First-principles data

r2SCAN meta-GGA run on GaCo4Mn3 [I4/mmm, no. 139] finished: log moment slope with log volume = 0.46, hydrostatic bulk modulus = 197 GPa
r2SCAN+rVV10 run on RhPtS4 [C2/m, no. 12] finished: states at Fermi level with spin-orbit coupling = 0.27 per eV per atom, cohesive energy with spin-orbit coupling = 4.36 eV/atom
r2SCAN meta-GGA run on MgMo2Ir3 [P4/mmm] finished: reflectance (450 nm) = 61 %, reflectance (550 nm) = 64 %, reflectance (633 nm) = 62 %, reflectance (650 nm) = 62 %
r2SCAN meta-GGA run on Cs2MnFe(CN)6 [Fm-3m] finished: shear modulus = 14.1 GPa, Young's modulus = 38.9 GPa, Poisson ratio = 0.38, density = 3.07 g/cm³, hydrostatic bulk modulus = 54.7 GPa, universal anisotropy index = 6.0
r2SCAN+rVV10 run on In2MgTe2Se2 [C2, no. 5] finished: electron effective mass = 0.20 electron masses
r2SCAN meta-GGA run on InAu2Te [P4/mmm, no. 123] finished: absorption of a small sphere in water (400 to 700 nm) = 11 μm²/μm³, absorption of a small sphere in water (700 to 1350 nm) = 3.2 μm²/μm³
r2SCAN meta-GGA run on DyZnAl [P63/mmc] finished: wavelength (dip in reflectance) = 480 nm, reflectance (dip in reflectance) = 30 %
r2SCAN+U run on AgNi2F6 [P42/mnm] finished: field gradient Vzz (Ag) = 25.8 ×10²¹ V/m², field gradient's asymmetry (Ag) = 0.23, field gradient Vzz (Ni) = -3.45 ×10²¹ V/m², field gradient's asymmetry (Ni) = 0.18, quadrupole coupling size (Ni) = 13.5 MHz, highest NQR line (Ni) = 6.80 MHz
r2SCAN+rVV10 run on MgCaSrAs2 [Cmc2_1, no. 36] finished: quadrupole coupling size (Ca) = 1.66 MHz, highest NQR line (Ca) = 0.356 MHz, field gradient Vzz (Mg) = 0.98 ×10²¹ V/m², field gradient's asymmetry (Mg) = 0.74, quadrupole coupling size (Mg) = 4.72 MHz, highest NQR line (Mg) = 1.30 MHz
r2SCAN+rVV10 run on C7H7IN2O [C2/c] finished: energy above hull = 297 meV/atom, cohesive energy = 4.77 eV/atom, density = 2.24 g/cm³, formation energy with spin-orbit coupling = -0.092 eV/atom
r2SCAN+rVV10 run on Pb2CN2Br2 [C2/m, no. 12] finished: hole mass (along a) = 0.31 m_e, hole mass (along b) = 1.3 m_e, hole mass (normal to the ab plane) = 2.0 m_e
r2SCAN meta-GGA run on BaO6H4 [P1, no. 1] finished: formation energy = -0.97 eV per atom
r2SCAN meta-GGA run on HfRhIrSn [F-43m] finished: sizes of spin moments (with spin-orbit coupling, Rh) = 0.39 μB
r2SCAN meta-GGA run on IrRhZr2 [Cmcm, no. 63] finished: mean Bader basin volume (Zr) = 13.2 Å³, mean Bader basin volume (Rh) = 21.1 Å³, mean Bader basin volume (Ir) = 25.5 Å³
r2SCAN meta-GGA run on In3Pd12Nb [P4/mmm, no. 123] finished: electrons per atom (filled shells, Nb 4d) = 3.9, band centre from the Fermi level (filled shells, Nb 4d) = -3.27 eV, electrons per atom (filled shells, Pd 4d) = 9.3, band centre from the Fermi level (filled shells, Pd 4d) = -2.72 eV, electrons per atom (filled shells, In 5s) = 1.1, band centre from the Fermi level (filled shells, In 5s) = -5.87 eV
r2SCAN meta-GGA run on Zn9Cu2Sc [P6/mmm, no. 191] finished: wavelength (dip in reflectance) = 460 nm, reflectance (dip in reflectance) = 64 %
r2SCAN+rVV10 shifted to the HSE06 gap run on NpSeBr [Pmmn, no. 59] finished: refractive index at long wavelengths = 2.29, electronic permittivity = 5.26, refractive index at 589 nm = 2.50, birefringence at long wavelengths = 0.246, birefringence at 589 nm = 0.384, onset of direct absorption at 1 per μm = 2.41 eV
r2SCAN meta-GGA run on CrW2Ta [F-43m, no. 216] finished: volume = 15.3 Å³ per atom
r2SCAN meta-GGA run on ZnFeV [P3m1, no. 156] finished: electrons per atom (filled shells, V 3d) = 4.1, band centre from the Fermi level (filled shells, V 3d) = -1.73 eV, electrons per atom (filled shells, Fe 3d) = 6.8, band centre from the Fermi level (filled shells, Fe 3d) = -2.52 eV, electrons per atom (filled shells, Zn 3d) = 9.9, band centre from the Fermi level (filled shells, Zn 3d) = -7.45 eV
r2SCAN meta-GGA run on Ru5NiNb6 [C2/m, no. 12] finished: reflectance (450 nm) = 60 %, reflectance (550 nm) = 60 %, reflectance (633 nm) = 63 %, reflectance (650 nm) = 63 %
r2SCAN meta-GGA run on Pd4IrSc5 [P4/mmm, no. 123] finished: resistivity times mean free path along worst axis = 14.0 ×10⁻¹⁶ Ω m²
r2SCAN shifted to the HSE06 gap run on Rb2SeOF4 [Cmcm, no. 63] finished: onset of direct absorption at 1 per μm = 6.88 eV, calculated onset above band gap = 0.07 eV, onset of direct absorption at 10 per μm = 6.92 eV, direct absorption at 589 nm = 0.00 per μm, efficiency of an ideal solar cell 0.5 μm thick by direct absorption = 0.0 %
r2SCAN meta-GGA run on TaNbPdPt [P4mm] finished: reflectance (450 nm) = 53 %, reflectance (550 nm) = 57 %, reflectance (633 nm) = 54 %, reflectance (650 nm) = 54 %
r2SCAN meta-GGA run on ZnCa2BaF8 [P-1, no. 2] finished: electron mass (at 23° from [1−1−1]) = 0.55 m_e, electron mass (at 14° from [1−11]) = 0.62 m_e, electron mass (at 21° from a) = 0.67 m_e
r2SCAN meta-GGA run on plutonium tetraboride (PuB4) [P4/mbm, no. 127] finished: elastic constant (C11) = 455 GPa, elastic constant (C12) = 66.8 GPa, elastic constant (C13) = 33.5 GPa, elastic constant (C33) = 441 GPa, elastic constant (C44) = 145 GPa, elastic constant (C66) = 162 GPa
r2SCAN meta-GGA run on NbGaF6 [R-3, no. 148] finished: shear modulus = 3.4 GPa, Young's modulus = 9.1 GPa, Poisson ratio = 0.33, density = 3.27 g/cm³, hydrostatic bulk modulus = 8.2 GPa, universal anisotropy index = 9.2
r2SCAN meta-GGA run on Pu2C2I [C2/c, no. 15] finished: volume = 21.1 Å³ per atom
r2SCAN meta-GGA run on Sr2GaIrO6 [P21/c] finished: field gradient Vzz (Sr) = 3.19 ×10²¹ V/m², field gradient's asymmetry (Sr) = 0.96, quadrupole coupling size (Sr) = 23.5 MHz, highest NQR line (Sr) = 3.61 MHz, field gradient Vzz (Ga) = 3.89 ×10²¹ V/m², field gradient's asymmetry (Ga) = 0.20
HSE06 hybrid DFT run on Ce2Te7O17Br2 [P2/c, no. 13] finished: calculated band gap = 2.41 eV
r2SCAN meta-GGA run on ScMg5S6 [C2/m, no. 12] finished: nearest neighbours (Mg–S) = 2.58 Å, nearest neighbours (Sc–S) = 2.65 Å
r2SCAN+rVV10 run on C12H22Co5O14 [P-1, no. 2] finished: electron effective mass = 45.00 electron masses
r2SCAN meta-GGA run on Ta2TiC3 [Immm, no. 71] finished: elastic constant (C11) = 610 GPa, elastic constant (C12) = 131 GPa, elastic constant (C13) = 196 GPa, elastic constant (C22) = 699 GPa, elastic constant (C23) = 134 GPa, elastic constant (C33) = 602 GPa